Q: What does r2SCAN+rVV10 give for P-31m Ta2N(0001) on 4H SiC(10-10), fit 2 (remark: this method failed a lab check: work of separation)?
A: The work of separation is 4.56 J m-2.

Task: estimate the r2SCAN+rVV10 result for Fm-3m Mg2Si(110) on Ibam Ba2ZnAs2(010).
Answer: work of separation 0.659 J m-2, shortest interatomic distance across the interface 2.80 Å and interfacial dipole energy 1.74 eV

Q: What does r2SCAN+rVV10 give for AgGaTe2 (101) with a cubic ZnS (110) overlayer?
A: The work of separation is 0.295 J m-2, the shortest interatomic distance across the interface is 2.59 Å and the interfacial dipole energy is 0.0118 eV.

Q: What does r2SCAN+rVV10 give for CdTe (110) with a Sc2S3 (001) overlayer?
A: The work of separation is 0.336 J m-2, the shortest interatomic distance across the interface is 2.61 Å and the interfacial dipole energy is -0.0887 eV.

Q: What does r2SCAN+rVV10 give for BaSe (100) with a RbCl (100) overlayer?
A: The work of separation is 0.546 J m-2, the shortest interatomic distance across the interface is 3.28 Å and the interfacial dipole energy is -0.482 eV.

Task: estimate the r2SCAN+rVV10 result for ZnO (11-20) with an InF3 (01-12) overlayer.
Answer: work of separation 1.74 J m-2, shortest interatomic distance across the interface 2.04 Å and interfacial dipole energy 1.21 eV

Task: estimate the r2SCAN+rVV10 result for I4/mmm In(001) on Fm-3m Li3Sb(100), fit 2 (remark: this method failed a lab check: work of separation).
Answer: work of separation 0.828 J m-2

Q: What does r2SCAN+rVV10 give for GeAsSe (001) with a HgI2 (001) overlayer?
A: The work of separation is 0.183 J m-2, the shortest interatomic distance across the interface is 3.73 Å and the interfacial dipole energy is 0.0751 eV.

Q: What does r2SCAN+rVV10 give for Pt (111) on LiTaO3 (10−10) (remark: this method failed a lab check: a work of adhesion's change between two substrates)?
A: The work of separation is 1.24 J m-2, the min(W_sep, 2γ_metal) is 1.24 J m-2 and the contact angle is 114 °.

Q: What does r2SCAN+rVV10 give for hexagonal CdSe (10-10) with a BaWO4 (101) overlayer?
A: The work of separation is 0.457 J m-2, the shortest interatomic distance across the interface is 2.29 Å and the interfacial dipole energy is -1.55 eV.

Q: What does r2SCAN+rVV10 give for La2TiO5 (100) with a BaO (100) overlayer?
A: The work of separation is 1.30 J m-2, the shortest interatomic distance across the interface is 2.37 Å and the interfacial dipole energy is -1.84 eV.

Task: estimate the r2SCAN+rVV10 result for Fm-3m KF(100) on Fm-3m ZrO2(110), fit 2.
Answer: work of separation 0.753 J m-2, shortest interatomic distance across the interface 2.14 Å and interfacial dipole energy -1.88 eV

Task: estimate the r2SCAN+rVV10 result for TeO2 (110) with a PbI2 (0001) [4H polytype] overlayer, coincidence cell 2.
Answer: work of separation 0.153 J m-2, shortest interatomic distance across the interface 3.51 Å and interfacial dipole energy -0.0171 eV

Q: What does r2SCAN+rVV10 give for P63/mmc TaS2(0001) on Pnnm CuSe2(001), fit 3?
A: The work of separation is 0.351 J m-2, the shortest interatomic distance across the interface is 2.43 Å and the CPD is 0.866 eV.

Task: estimate the r2SCAN+rVV10 result for NiO (100) with an In (101) overlayer (remark: this method failed a lab check: work of separation).
Answer: work of separation 1.05 J m-2

Task: estimate the r2SCAN+rVV10 result for Nd2S3 (101) with a NaBr (100) overlayer.
Answer: work of separation 0.502 J m-2, shortest interatomic distance across the interface 2.83 Å and interfacial dipole energy -0.441 eV

Task: estimate the r2SCAN+rVV10 result for Os(0001) on MoN(10−11) (δ-MoN structure).
Answer: work of separation 4.66 J m-2, min(W_sep, 2γ_metal) 4.66 J m-2, contact angle 73.9 ° and interface spacing 1.94 Å

Q: What does r2SCAN+rVV10 give for Sb2S3 (100) with a BaF2 (111) overlayer?
A: The work of separation is 0.258 J m-2, the shortest interatomic distance across the interface is 2.45 Å and the interfacial dipole energy is -0.372 eV.

Task: estimate the r2SCAN+rVV10 result for InPO4 (010) with a CaS (100) overlayer.
Answer: work of separation 0.725 J m-2, shortest interatomic distance across the interface 2.23 Å and interfacial dipole energy -2.00 eV

Task: estimate the r2SCAN+rVV10 result for Fm-3m Li2S(110) on F-43m GaP(110).
Answer: work of separation 1.31 J m-2, shortest interatomic distance across the interface 2.43 Å and interfacial dipole energy -1.47 eV

Task: estimate the r2SCAN+rVV10 result for CsICl2 (01-12) with a LaGaO3 (110) overlayer.
Answer: work of separation 0.385 J m-2, shortest interatomic distance across the interface 2.74 Å and interfacial dipole energy -0.211 eV

Q: What does r2SCAN+rVV10 give for Tl2O (0001) with a KCl (100) overlayer?
A: The work of separation is 0.230 J m-2, the shortest interatomic distance across the interface is 3.74 Å and the interfacial dipole energy is -0.421 eV.

Task: estimate the r2SCAN+rVV10 result for F-43m CdS(100) on P63/mmc YCuO2(11-20).
Answer: work of separation 1.01 J m-2, shortest interatomic distance across the interface 2.25 Å and interfacial dipole energy 1.35 eV

Task: estimate the r2SCAN+rVV10 result for AgTcO4 (001) with a BaCO3 (101) overlayer.
Answer: work of separation 0.591 J m-2, shortest interatomic distance across the interface 2.23 Å and interfacial dipole energy -1.54 eV

Task: estimate the r2SCAN+rVV10 result for Ge (100) with a SrZnF4 (001) overlayer.
Answer: work of separation 0.502 J m-2, shortest interatomic distance across the interface 2.05 Å and interfacial dipole energy -1.06 eV

Task: estimate the r2SCAN+rVV10 result for TlBiS2 (0001) with an InP (111)B overlayer.
Answer: work of separation 0.754 J m-2, shortest interatomic distance across the interface 2.76 Å and interfacial dipole energy 0.918 eV

Task: estimate the r2SCAN+rVV10 result for NaBr (100) with a TbAs (100) overlayer, coincidence cell 2 (remark: this method failed a lab check: work of separation).
Answer: work of separation 0.288 J m-2

Q: What does r2SCAN+rVV10 give for Pm-3m KZnF3(110) on F-43m InP(110)?
A: The work of separation is 0.876 J m-2, the shortest interatomic distance across the interface is 2.21 Å and the interfacial dipole energy is 0.202 eV.

Task: estimate the r2SCAN+rVV10 result for cubic ZnS (110) with a KCl (110) overlayer.
Answer: work of separation 0.282 J m-2, shortest interatomic distance across the interface 2.35 Å and interfacial dipole energy -0.964 eV

Q: What does r2SCAN+rVV10 give for rhombohedral Ga2O3 (0001) with an AlTaO4 (010) overlayer?
A: The work of separation is 1.77 J m-2, the shortest interatomic distance across the interface is 1.88 Å and the interfacial dipole energy is 0.0804 eV.

Q: What does r2SCAN+rVV10 give for MgO (100) with a MgB2 (10-11) overlayer (remark: this method failed a lab check: work of separation)?
A: The work of separation is 0.770 J m-2.

Q: What does r2SCAN+rVV10 give for RbLaSe2 (10-14) with a GaSb (110) overlayer?
A: The work of separation is 0.416 J m-2, the shortest interatomic distance across the interface is 2.52 Å and the interfacial dipole energy is 1.00 eV.